Computed values

r2SCAN meta-GGA predicts that Mg at the Σ3 (111)[1-10] symmetric tilt grain boundary in bcc W (substituting for W, 1.44 solute atoms per nm²) has a shortest Mg-W distance of 2.91 Å, a Bader charge of the Mg solute of 1.58 e and an expansion normal to the boundary, relative to the clean one of 0.01 Å.